{"compound": "tetragonal Bi2Cu2O2TeSe", "space_group": "P4mm, #99", "system": "(101)-oriented surface, Te termination above O and, on the other side, Se termination above Cu", "method": "r2SCAN meta-GGA", "mean surface energy [J/m²]": 0.52, "mean tensile surface stress averaged over directions [N/m]": -0.2}
{"compound": "monoclinic HfO2", "space_group": "P21/c", "system": "Lu on Hf's site next to Sc on Hf's site", "method": "PBE0", "remark": "the host may rearrange around Lu_Hf–Sc_Hf(+2); the host may rearrange around Lu_Hf–Sc_Hf(+1)", "transition level above valence band (+2/+1) [eV]": 0.62}
{"compound": "monoclinic zirconium(IV) oxide", "space_group": "P2_1/c, #14", "system": "strontium-strontium pair (Sr_Zr–Sr_Zr)", "method": "r2SCAN meta-GGA", "remark": "the host may rearrange around Sr_Zr–Sr_Zr(0)", "metastable transition level above valence band (0/-1) [eV]": 0.94}
{"compound": "K2GeF6", "space_group": "P-3m1", "system": "Cl on F's site", "method": "r2SCAN with HSE06 band edges", "remark": "further charges may be stable", "zero phonon line (electron capture at charge +1) [eV]": 6.88, "relaxation energy (electron capture at charge +1) [eV]": 2.06, "mean phonon energy (electron capture at charge +1) [meV]": 45, "lower bound on the Huang Rhys factor (electron capture at charge +1)": 45.6, "classical barrier to nonradiative capture (electron capture at charge +1) [eV]": 2.81, "emission peak if radiative (electron capture at charge +1) [eV]": 4.82}
{"compound": "hexagonal ScMgAu2Si2", "space_group": "P-6m2, #187", "system": "(10-11)-oriented surface, Au termination above Si and, on the other side, Sc termination above Si", "method": "r2SCAN meta-GGA", "mean surface energy [J/m²]": 1.31, "mean tensile surface stress averaged over directions [N/m]": 0.0}
{"compound": "La3InTe6", "space_group": "Cmc21", "system": "(010) surface, ending in 2 Te over Te, from the bulk band edges", "method": "r2SCAN+rVV10", "ionization energy [eV]": 5.5}
{"compound": "HgCdTe2", "space_group": "Pmn21", "system": "(100) surface, ending in HgCdTe2 over HgCdTe2", "method": "r2SCAN+rVV10", "calculated gap at face [eV]": 0.31}
{"compound": "monoclinic strontium metavanadate", "space_group": "C2/m, #12", "system": "vanadium-site tungsten (W_V)", "method": "r2SCAN with HSE06 band edges", "remark": "further charges may be stable; The perfect crystal gains by a distortion that a defect or a carrier set off in another calculation, so it is probably unstable at 0 K, and these numbers are for the undistorted form", "zero phonon line (hole capture at charge 0) [eV]": 3.14, "relaxation energy (hole capture at charge 0) [eV]": 0.72, "mean phonon energy (hole capture at charge 0) [meV]": 81, "lower bound on the Huang Rhys factor (hole capture at charge 0)": 8.8, "classical barrier to nonradiative capture (hole capture at charge 0) [eV]": 2.05, "emission peak if radiative (hole capture at charge 0) [eV]": 2.43}
{"compound": "La3SbO3", "space_group": "C2/m", "system": "O on Sb's site", "method": "r2SCAN with HSE06 band edges", "transition level above valence band (+1/0) [eV]": 0.44, "transition level below conduction band (+1/0) [eV]": 0.86}
{"compound": "tetragonal OsGa3", "space_group": "P4_2/mnm, #136", "system": "gallium-site aluminum (Al_Ga), site 8j at 0.35 0.35 0.27, in the growth that favours it most", "method": "r2SCAN with HSE06 band edges", "formation energy with Fermi level in mid gap [eV]": 0.07}
{"compound": "L21 Ru2MnSn", "system": "(110)-oriented surface, Ru2MnSn termination above Ru2MnSn", "method": "r2SCAN meta-GGA", "surface energy [J/m²]": 2.0}
{"compound": "Pb3O4", "space_group": "P42/mbc", "system": "interstitial H, in equilibrium with the phases into which the crystal would decompose", "method": "r2SCAN with HSE06 band edges", "formation energy with Fermi level in mid gap [eV]": 0.47}